Computed values

* LiBaPdGe (P21/m), (100) surface: DFT-PBE surface energy 0.47 J/m2
* orthorhombic calcium zirconate(010): r2SCAN+rVV10 surface energy 1.49 J/m2
* AcPd2Pb intermetallic (Fm-3m, cubic), (111) surface: r2SCAN+rVV10 (remark: perhaps lowered by a distortion) surface energy 0.85 J/m2
* Er5Pt4 intermetallic (R-3m, rhombohedral), (10-17) surface: DFT-r2SCAN surface energy 1.11 J/m2
* Ba2Cu3Si (barium copper silicide) (P6/mmm, hexagonal), (11-21) surface: DFT-r2SCAN surface energy 0.67 J/m2
* Lu2Ni2In intermetallic (Cmmm, orthorhombic), (010) surface, spin-unpolarized: r2SCAN+rVV10 surface energy 1.53 J/m2
* B2P3ReSi(11-22) (P63mc, hexagonal): DFT-r2SCAN (remark: may be polar) surface energy 2.08 J/m2
* Cl5GeY(001) (C2/m, monoclinic): r2SCAN+D4 surface energy 0.12 J/m2
* Ac2Pd2Hg (Cmmm), (010) surface: r2SCAN+rVV10 surface energy 0.94 J/m2
* Li2ThN2 (lithium thorium nitride) (P-3m1, trigonal), (10-13) surface: r2SCAN+rVV10 surface energy 1.14 J/m2
* MgPt2Au intermetallic (P4/nmm, tetragonal), (103) surface: DFT-r2SCAN surface energy 1.33 J/m2
* Sc3AgO (scandium silver oxide) (Pm-3m, cubic), (110) surface: DFT-r2SCAN surface energy 1.50 J/m2